| crystal | case | functional | remark | result |
|---|---|---|---|---|
| gas-phase dissociative electron attachment e⁻ + HfCpBr → HfCp⁻ + Br | - | PBE0-D3(BJ)//ωB97X-D3(BJ) | not checked against measurements; a ground state's spin is unsure | reaction threshold energy from thermochemistry at 0 K 4.33 eV |
| elementary step *Al(Me-amd)I2 → *Al(Me-amd)I + *I on NiAl(110) (Al/Ni-terminated) | Me-amd: N,N'-dimethylacetamidinate | RPBE//rev-vdW-DF2 | an earlier saddle may be higher; the top lies below the separated reactants or products | transition-state energy referenced to the vapour-phase reactant -0.11 eV |
| aqueous cleavage of the Si-N bond of Si(NHSiH3)2(OH)-NHSiH3 (a cluster model of silicon nitride) by NH2OH (by its O) | 3 additional explicit H₂O, etchant at 1 mol L⁻¹, alternative pathway (associative) rather than the lowest found | ωB97M-V/SMD//B3LYP-D4 | this method missed its lab check; ωB97M-V's Si-N barriers are far below those from measured etch rates | largest free energy barrier at 25 °C measured from the reactants or any preceding minimum 68.8 kJ/mol |
| amorphous Al2O3 with 7.2 OH per nm² | H2 adsorbed on a full inhibitor layer of ethanol (bound by EtOH + OH* → C2H5O* + H2O; 5.4 per nm²), 1.11 nm² cell | ωB97M-V//r²SCAN+rVV10 | r2SCAN+rVV10 missed its lab check on layers' densities and losses; one patch of a glass that a learned potential made; the reference surface relaxed to a lower form; the slab has a lower form | molecular adsorption energy (negative if bound) -0.11 eV |
| bare Mo(110) slab | surface Mo atom (bonded to 10 Mo, and to N of the adsorbate; 0.1 Å above the adsorbate-free surface's top heavy atom) beside intact adsorbed pyridine, adsorption density 0.89 nm⁻² | r²SCAN ΔSCF on r²SCAN+rVV10 geometries | its lab check passed, but had no case like this | Mo 3d5/2 core-level binding energy relative to EF (calibrated against one experimental peak) 227.96 eV; Mo 3d5/2 binding energy shift relative to the substrate peak 0.07 eV; initial-state contribution to the Mo 3d5/2 core-level shift relative to the substrate peak 0.17 eV; screening component of the substrate-referenced molybdenum 3d5/2 binding-energy shift -0.10 eV |
| fluorine interstitial in an orthorhombic Hf0.5Zr0.5O2 capacitor with W(001) electrodes | separation of 1.9 Å from the electrode's top atomic plane facing interface 1, areal concentration 7.5×10¹³ cm⁻² | DFT (PBEsol) | one site in one model; the oxide holds a little charge at the Fermi level; only its sign was checked against measurements | ΔΦe, positive for increasing effective work function -0.03 eV |
| dried amorphous SiO2 surface exposing strained Si sites (free OH density 1.4 nm⁻²) | reaction Si3H8 → SiH(SiH3)2* + H* (opening one of the surface's Si-O bonds), in-plane cell area 1.45 nm², pressure of the gas 10 Pa | transition-state theory on optB88-vdW//r²SCAN+rVV10 | r2SCAN+rVV10 missed its lab check on sticking probabilities; one patch of a glass that a learned potential made; the product can fall back, so it assumes a further step that takes 1 s; the slab has a lower form | common logarithm of the net per-site reaction rate in s⁻¹ at 150 °C, competition from other reactions ignored 0.3; common logarithm of the net per-site reaction rate in s⁻¹ at 250 °C, competition from other reactions ignored 0.0; common logarithm of the net per-site reaction rate in s⁻¹ at 350 °C, competition from other reactions ignored -0.3; common logarithm of the net per-site reaction rate in s⁻¹ at 450 °C, competition from other reactions ignored -1.6 |
| amorphous indium zinc oxide (1:2 In:Zn) with one O replaced by F | on a fourfold O site with Zn (1.95, 2.03 Å) and In (2.12, 2.51 Å) neighbors in the pristine host, Fermi energy at the conduction band edge, with respect to ½F2 and ½O2 | DFT (r2SCAN) | a learned potential made the glass; not checked against measurements; one site in one model; in a larger cell the conduction band may take its electrons | defect formation energy, q = -1 0.57 eV |
| α-zirconium | DFT-r2SCAN optimised crystal structure | HSE06 + Boltzmann transport with a constant relaxation time | the same calculation in r2SCAN missed its lab check on Hall coefficients for a constant mean free path | ordinary RH at 295 K (H ∥ a, low-field limit, negative if electron-like) -2.00 ×10⁻¹⁰ m³/C; initial slope dρ_H/dB of the ordinary Hall resistivity at 295 K for B ∥ c (negative if electron-like) 1.68 ×10⁻¹⁰ m³/C; ordinary Hall effect (OHE) coefficient averaged over orientations at 295 K (weak field, negative for electrons) -0.776 ×10⁻¹⁰ m³/C |
| the aqueous cleavage of the Si-Ge bond of SiH2(GeH3)-GeH3 (a cluster model of SiGe) by OH⁻ with N(CH3)4⁺ | 3 further explicit waters, etchant at 1 mol/L, its parts already together, associative path | PBE0-D3(BJ)/SMD//B3LYP-D4 | this method missed its lab check | free energy of the pre-reaction complex with respect to the isolated reactants at 25 °C 23.2 kJ/mol; Gibbs free energy of the first intermediate (adduct) relative to the separated reactants at 25 °C 21.9 kJ/mol; relative Gibbs energy ΔG of INT2 (bond cleaved, incoming group bound to the central atom, 25 °C, separated reactants as zero) 18.5 kJ/mol; Gibbs energy ΔG of transition state 3 (hydrogen transfer step) with respect to infinitely separated reactants at 25 °C 20.6 kJ/mol; Gibbs free energy of the product complex relative to the separated reactants at 25 °C -41.9 kJ/mol |
| hydroxylated monoclinic HfO2(-111), with 2.3 terminal OH and 2.3 bridging OH per nm² | band of the bend of OH bonded to two Hf (the higher in wavenumber of 2 such; one mode per cell) at the reacting site after the step O-H* + SiMe3Cl → O-SiMe3* + HCl, 1.3 nm² cell | r²SCAN+rVV10 | not checked against measurements; the product may have lower forms | out-of-plane IR intensity per cell 110 km/mol |
| monoclinic (P21/c) HfO2 with Ba on 6.25% of the cation sites and compensating vacancies on 3.12% of the O sites | stress-free, one quasi-random Hf30Ba2O62 cell | r²SCAN+rVV10 | not checked against measurements | mean high-frequency relative permittivity 4.51 |
| clean 2×1-reconstructed Si(001) surface | band of the bend of SiH bonded to three Si (2 modes per cell) at the reacting site after the step SbH3(g) → SbH2* + H* (at the two atoms of one dimer (bare Si and bare Si)), slab model with a cell area of 2.4 nm² | r²SCAN+rVV10 | the product may have lower forms | harmonic wavenumber of the lowest mode in the band 619 1/cm; harmonic frequency ω of the band's highest-frequency mode 625 1/cm |
| regular Si-Si bond with added 2 H near the interface of SiO2 on Si(001) | distance from interface 2 into the amorphous SiO2: 0.2 Å | TASK | one site in one model; one charge is only metastable; the passivant doesn't stay bonded at the defect; the defect moves or rebonds away from this site; the same calculation in HSE06 missed its lab check | thermodynamic charge-state transition energy (+2/+1) from the top of the silicon valence band -0.38 eV; thermodynamic charge-state transition energy (+1/0) from the top of the silicon valence band -2.14 eV |
| Cl on an outer site of N in free-standing monolayer MoSi2N4 | - | rev-vdW-DF2 | such values missed their lab check | trap level Et − Ev (0/1-) 1.39 eV; trap depth Ec − Et (0/1-) 0.37 eV; position of the 0/-1 defect transition level relative to E_vac -4.19 eV |
| ZrO2 (Pca2₁) | (001) thin film under 0% epitaxial strain, equal biaxial, single-domain, Cartesian 1 along the longest lattice vector, 3 along +P with fluorite as the zero of polarization | DFT (PBEsol) | not checked against measurements | piezoelectric tensor component e33 -1.57 C/m²; piezoelectric tensor component e31 -1.57 C/m²; piezoelectric tensor component e32 -1.80 C/m²; piezoelectric tensor component e15 -0.26 C/m²; piezoelectric tensor component e24 0.78 C/m² |
| the reaction cyclo[CCCHCHCH]* → CCHCHCHC* on Al/Co-terminated CoAl(110) | - | harmonic transition-state theory on r²SCAN+rVV10//rev-vdW-DF2 | the same calculation in rev-vdW-DF2 missed its lab check on barriers; the energy of spin polarization is rev-vdW-DF2's; the slab's lower magnetic state isn't used | base-10 logarithm of the reverse reaction rate constant in s⁻¹ at 300 °C -2.5 |
| rock salt magnesium monoxide | nickel interstitial defect, charge state q = 0 | r²SCAN + T-matrix | not checked against measurements; rough, as an atom is too loosely held to be harmonic | phonon-scattering resonance frequency f_res 1.6 THz |
| elementary step Al(N(CH3)2)I* → N(CH3)2* + AlI* on Al3Ti(110) (Al termination) | - | harmonic transition-state theory on RPBE//rev-vdW-DF2 | - | lg(k_fwd/s⁻¹) at 200 °C 3.8; lg(k_fwd/s⁻¹) at 300 °C 5.5; lg(k_fwd/s⁻¹) at 400 °C 6.7; log10 of the backward rate constant in site⁻¹ s⁻¹ at 300 °C and unit coverages 8.4 |
| 0.25 ML O(hcp)/Ru(0001)-(2×2) | C atom (in C8H10O2Ru; bonded to 3 C and Ru; one of 2 alike) of the adsorbed product of the step Ru(dmbd)(CO)3 → Ru(dmbd)(CO)2* + CO* (dmbd = 2,3-dimethylbutadiene), adsorption density 0.99 nm⁻² | PBEsol ΔSCF on r²SCAN+rVV10 geometries | its lab check passed, but had no case like this; the product may have lower forms | C 1s core-level binding energy relative to EF (calibrated against one experimental peak) 284.60 eV |
| non-crystalline InGaZnO4 | Ga atom (bonded to 4 O at 1.81 to 1.91 Å), pristine structure from quench run 1 | r²SCAN with semicore states | such values missed their lab check; a learned potential made the glass | ⁷¹Ga QCC (C_Q) 13.9 MHz |
| Hf0.5Zr0.5O2 (polar orthorhombic Pca2₁) doped with La on 6.25% of the cation sublattice and charge-balanced by vacancies on 1.56% of O sites | (001) film, biaxial strain ε = -2%, one quasi-random cation arrangement in a Hf15Zr15La2O63 cell | r²SCAN+rVV10 | - | Z*(La), mean 4.33 e; Z*(Hf), mean 5.23 e; Z*(Zr), mean 5.30 e; Z*(O), mean -2.65 e |
| ZrO2 (polar orthorhombic Pca2₁) doped with Y on 6.25% of the cation sublattice and charge-balanced by vacancies on 1.56% of O sites | uniform cation-plane-crossing switching path through Pbcm (oxygen crosses), (111) film, ε_biax = 0%, one quasirandom Zr30Y2O63 cell | r²SCAN+rVV10 | not checked against measurements | ferroelectric switching barrier 134.8 meV per formula unit; energy of the polarization-reversed state with respect to the starting state, for a fixed dopant arrangement 2.5 meV per formula unit; half of the polarisation reversal 2P_s along the c-axis 66.6 μC/cm²; spontaneous polarisation normal to the film surface, Ps,⊥ 38.7 μC/cm² |
| HF adsorbed on Si-terminated TaSi2(10-12) | - | RPBE//rev-vdW-DF2 | the same calculation in rev-vdW-DF2 missed its lab check | adsorption energy (negative values indicate binding) -0.07 eV |